According to DLPNO-CCSD(T)/CBS//B3LYP-D4 plus ωB97M-V/SMD solvation with no outer waters, the aqueous equilibrium [GeF3(OH)3]²⁻ + HF ⇌ [GeF4(OH)2]²⁻ + H2O (remark: not checked against measurements, and ωB97M-V/SMD's mean absolute error on binding constants is 8.1 log units) has a log10 of the equilibrium constant at 25 °C of 9.3.
According to PBE0-D3(BJ)/SMD//B3LYP-D4 with 12 explicit outer waters, the aqueous equilibrium [Si(C2H4NO2)(OH)4]⁻ + C2H5NO2 ⇌ [Si(C2H4NO2)2(OH)3]⁻ + H2O (ligand, in any protonation state: glycinate) (remark: not checked against measurements, and ωB97M-V/SMD's mean absolute error on binding constants is 1.8 log units) has a log10 of the equilibrium constant at 25 °C of -5.2.
According to DLPNO-CCSD(T)/CBS//B3LYP-D4 plus ωB97M-V/SMD solvation with no outer waters, the reaction [Ge(OH)₆]²⁻ + H₃PO₄ ⇌ [Ge(HPO₄)(OH)₄]²⁻ + 2 H₂O in aqueous solution (ligand, in any protonation state: phosphate) (remark: not checked against measurements, and ωB97M-V/SMD's mean absolute error on binding constants is 8.1 log units) has a log10 of the equilibrium constant at 25 °C of 26.6.
According to DLPNO-CCSD(T)/CBS//B3LYP-D4 plus ωB97M-V/SMD solvation with no outer waters, the solution-phase exchange [Sb(HO₂)(OH)₅]⁻ + H₂O₂ ⇄ [Sb(HO₂)₂(OH)₄]⁻ + H₂O (solvent: water) (ligand, in any protonation state: peroxide) (remark: not checked against measurements, and ωB97M-V/SMD's mean absolute error on binding constants is 8.1 log units) has a log10 of the equilibrium constant at 25 °C of -0.9.
According to ωB97M-V/SMD//B3LYP-D4 with 12 explicit outer waters plus a DLPNO-CCSD(T) correction found without them, the aqueous-phase addition reaction [MoO₃(C₂H₃O₂)(OH)]²⁻ + C₂H₄O₂ → [MoO₃(C₂H₃O₂)₂(H₂O)]²⁻ (ligand, in any protonation state: acetate) (remark: not checked against measurements, and ωB97M-V/SMD's mean absolute error on binding constants is 1.8 log units; a species often fell apart among outer waters) has a log10 of the equilibrium constant at 25 °C of 4.4.
According to ωB97M-V/SMD//B3LYP-D4 with 12 explicit outer waters, the aqueous equilibrium [MoO3Cl]⁻ + Cl⁻ + H2O + H⁺ ⇌ [MoO2Cl2(OH)(H2O)]⁻ (remark: not checked against measurements, and ωB97M-V/SMD's mean absolute error on binding constants is 1.8 log units) has a log10 of the equilibrium constant at 25 °C of -2.3 and a standard Gibbs energy of reaction at 25 °C of 13.4 kJ/mol.
At the DLPNO-CCSD(T)/CBS//B3LYP-D4 plus ωB97M-V/SMD solvation with no outer waters level, the reaction [WO₂(OH)₂(H₂O)₂] + C₄H₆O₆ ⇌ [WO(C₄H₄O₆)(OH)₂(H₂O)] + 2 H₂O in aqueous solution (ligand, in any protonation state: L-tartrate) (remark: not checked against measurements, and ωB97M-V/SMD's mean absolute error on binding constants is 8.1 log units) shows a log10 of the equilibrium constant at 25 °C of 2.5.
At the ωB97M-V/SMD//B3LYP-D4 with 12 explicit outer waters level, the reaction [TaO(OH)₃(H₂O)₂] + C₄H₄O₄ ⇌ [Ta(C₄H₂O₄)(OH)₃(H₂O)] + 2 H₂O in aqueous solution (ligand, in any protonation state: maleate) (remark: not checked against measurements, and ωB97M-V/SMD's mean absolute error on binding constants is 1.8 log units) shows a log10 of the equilibrium constant at 25 °C of 3.2 and a standard Gibbs energy of reaction at 25 °C of -18.0 kJ/mol.